With PBE, we obtain for wurtzite-derived ZnSiN$_2$ (ε$_{biax}$ = +2% in the (010) plane) a lowest optical phonon at the zone centre (negative if imaginary) of 136.7 cm⁻¹, a mean electronic relative permittivity of 5.228 and a long-wavelength refractive index (mean over directions) of 2.286. Measurements on ZnSiN2 (Pna21) find a refractive index of 2.18 (film, at 676.4 nm, in the basal plane, TM guided mode, assumed to be n_y). With PBE+D3(BJ), we obtain for the lithium silver oxide LiAgO (#216) a lowest optical phonon at the zone centre (negative if imaginary) of 102.6 cm⁻¹. With PET-OMat-S (machine-learned potential), we obtain for LuInGa2O6 (P-3m1) (-3% biaxial strain in the (0001) plane) a lowest optical phonon at the zone centre (negative if imaginary) of 74.15 cm⁻¹. Calculations on wurtzite HgTe (P63mc) with PBE yield a lowest optical phonon at the zone centre (negative if imaginary) of 18.23 cm⁻¹. Calculations on ScAlN2 (P4/mmm) with MACE-MPA-0 (machine-learned potential) yield a lowest optical phonon at the zone centre (negative if imaginary) of 120.7 cm⁻¹. Calculations on a sheet of GaTe with PBE yield a lowest optical phonon at the zone centre (negative if imaginary) of 42.15 cm⁻¹. With PBEsol, we obtain for Al$_3$P$_2$As (#44) a lowest optical phonon at the zone centre (negative if imaginary) of 105.9 cm⁻¹ and a mean electronic relative permittivity of 8.720. Calculations on C15 CaAl$_2$ (#227) (2 GPa) with CHGNet 0.3.0 (machine-learned potential) yield a lowest optical phonon at the zone centre (negative if imaginary) of 115.2 cm⁻¹. With PET-MAD-S 1.6 (machine-learned potential), we obtain for W2MoO9 (Cmmm) a lowest optical phonon at the zone centre (negative if imaginary) of -352.9 cm⁻¹. Calculations on the lead titanium oxide PbTiO$_3$ (#221) (20 GPa) with PBE yield a lowest optical phonon at the zone centre (negative if imaginary) of -75.83 cm⁻¹. Calculations on ordered PbZr$_{0.5}$Ti$_{0.5}$O$_3$ (#25) (ε$_{biax}$ = +0.5% in the (001) plane) with PBEsol yield a lowest optical phonon at the zone centre (negative if imaginary) of -40.95 cm⁻¹. Calculations on a 2D sheet of ordered InTe$_{0.5}$Se$_{0.5}$ (biaxially strained in plane by +2%) with PW91 yield a lowest optical phonon at the zone centre (negative if imaginary) of 30.51 cm⁻¹.